1. Be-alloyed rock-salt MgO containing 4 Be in place of Mg per 16 formula units, one SQS supercell relaxed to zero stress, P1 symmetry: r2SCAN+rVV10 (remark: not checked against measurements) calculated band gap 5.51 eV
2. vacancy-compensated Ca-doped zinc-blende Al0.75Sc0.25N (6.25% of cation sites substituted, 2.08% of N sites vacant), zero pressure, one Al33Sc12Ca3N47 SQS: HSE06 on r2SCAN+rVV10 geometries (remark: this method missed its lab check) calculated band gap (counting any defect levels) 2.19 eV
3. wurtzite Ga0.75Sc0.25N doped with 8.33% B on the cation sites, zero pressure, one Ga32Sc12B4N48 SQS: HSE06 on r2SCAN+rVV10 geometries (remark: this method missed its lab check) calculated band gap (counting any defect levels) 3.12 eV
4. polar orthorhombic (Pca21) Hf0.5Zr0.5O2 with Ce on 3.12% of the cation sites, zero pressure, one Zr16Hf15CeO64 SQS: HSE06 on r2SCAN+rVV10 geometries (remark: not checked against measurements) calculated band gap (counting any defect levels) 4.05 eV
5. an antiparallel bilayer of SnS2 on HfS2 in AbC BaC stacking, sites lettered from the bottom, anions in capitals, strained to a common lattice: DFT-LDA (remark: not checked against measurements) calculated band gap 0.95 eV
6. rock-salt MgO, (111) film clamped to the lattice of TiN, space group R-3m: DD-PBE0 on r2SCAN+rVV10 geometries (remark: not checked against measurements; functionals give different space groups) calculated band gap 7.86 eV
7. perovskite CaTiO3:Y,F (1 Y_Ti + 1 F_O per 8 f.u.), stress-free P1 structure, lowest-energy arrangement identified: DFT-LDA (remark: not checked against measurements) calculated band gap 2.47 eV
8. polar o-Hf0.5Zr0.5O2 with 6.25% of the cations replaced by Y and 1.56% of the O sites left vacant as compensation, on a (001) polar-phase template at -1% epitaxial strain, in its own energetically favored orientation, one Hf15Zr15Y2O63 quasirandom configuration: HSE06 on r2SCAN+rVV10 geometries (remark: not checked against measurements) calculated band gap (counting any defect levels) 4.91 eV
9. Ca,O-codoped wurtzite Al0.67Sc0.33N with 4.17% of the cation sites occupied by Ca and 4.17% of the anion sites by O, zero pressure, one Al30Sc16Ca2N46O2 SQS: HSE06 hybrid DFT (remark: this method missed its lab check) calculated band gap (counting any defect levels) 4.14 eV
10. tetragonal (P42/nmc) Hf0.5Zr0.5O2 with Al on 6.25% of the cation sites and compensating vacancies on 1.56% of the O sites, clamped to the polar phase's (111) plane at +2% biaxial strain, in its own lowest orientation, one quasi-random Hf15Zr15Al2O63 cell: r2SCAN+rVV10 (remark: not checked against measurements; the tetragonal cell is distorted, and is tetragonal only on average) calculated band gap (counting any defect levels) 4.54 eV
11. Lu/Ta co-doped orthorhombic Pbcn HfO2 with 12.5% Lu and 12.5% Ta on the cation sites, zero pressure, one Hf24Lu4Ta4O64 SQS: HSE06 on r2SCAN+rVV10 geometries (remark: not checked against measurements) calculated band gap (counting any defect levels) 5.80 eV
12. TiO2:Ba,Ta (rutile, 1 Ba_Ti + 2 Ta_Ti in 8 f.u.), most stable of the configurations tested, unstressed, monoclinic Cm: DD-PBE0 on r2SCAN+rVV10 geometries (remark: not checked against measurements; the rutile cell is probably only metastable; the rutile cell is partly reconstructed) calculated band gap 4.72 eV
13. titanium-doped tetragonal-phase ZrO2 (P42/nmc), doping level 6.25% of cation sites, on a (001) polar-phase template at -3% epitaxial strain, in its own energetically favored orientation, one Zr30Ti2O64 quasirandom configuration: HSE06 on r2SCAN+rVV10 geometries (remark: not checked against measurements) calculated band gap (counting any defect levels) 5.15 eV
14. wurtzite Al0.67Sc0.33N with La on 8.33% of the cation sites, (0001) film at +1% biaxial strain, one quasi-random Al28Sc16La4N48 cell, lowest unconstrained path found for polarization reversal in 48 formula units: HSE06 on r2SCAN+rVV10 geometries calculated band gap (at the transition state) 3.51 eV
15. polar orthorhombic HfO2 (space group Pca2_1) with 6.25% of the cations replaced by Al and 6.25% by Nb, (001) film, 0% biaxial strain, one Hf28Al2Nb2O64 SQS: GGA-PBEsol (remark: not checked against measurements) calculated band gap (counting any defect levels) 3.16 eV
16. tetragonal P42/nmc Hf0.5Zr0.5O2, zero pressure, one Hf16Zr16O64 SQS: HSE06 hybrid DFT calculated band gap 5.97 eV